Calculations on a Pb atom occupying an Ag lattice site in trigonal Pt2AuAg3 [No. 164] (1 out of 18) with AM05 yield an electronic density of states near the Fermi level (within about 0.4 eV) of 0.418 states/eV per atom.
With DFT (LDA), we obtain for a Si atom occupying a Pt lattice site in cubic PtCu3 [No. 221] (1 out of 8) an electronic density of states near the Fermi level (within about 0.4 eV) of 0.320 states/eV per atom.
Calculations on a Bi atom occupying a Nb lattice site in cubic Laves phase NbCo2 (1 out of 8) with DFT-HSE06 yield an electronic density of states near the Fermi level (within about 0.4 eV) of 0.760 states/eV per atom.
With DFT-HSE06, we obtain for a Ba atom occupying a Sr lattice site in rhombohedral SrPd2Al [No. 166] (1 out of 8) an electronic density of states near the Fermi level (within about 0.4 eV) of 0.377 states/eV per atom.